Computed values

orthorhombic ordered Sn₀.₂₅Si₀.₇₅C (space group Amm2) (under uniaxial strain of -0.8% in the [100] direction) was studied in PBEsol, where its longest distance from Sn to its first shell of neighbours equals 2.106 Å and its mean transverse strain equals 0.144 %.

TaNbCN (space group R3m) was studied in LDA, where its lattice constant a equals 3.111 Å, its lattice constant c equals 15.29 Å, its density equals 11.65 g/cm³ and its mean distance to the nearest neighbour equals 2.171 Å.

Within HSE06, cubic CsMnF₃ (remark: not the ground state) is found to have a net moment of 1.00 μB per atom.

monoclinic Cl2 Co1 (space group C2/m) was studied in r2SCAN+rVV10, where its largest spin moment on one atom equals 2.597 μB. In the lab, Cl2 Co1 (rhombohedral, R-3m) shows an ordered moment of 3.1 μB (for Co, neutron diffraction).